Simulation summary

r2SCAN meta-GGA predicts that a random mixed crystal of Nb0.5Mn0.5NiP (space group Pnma, #62) has an average volume per atom of 13 Å³ per atom.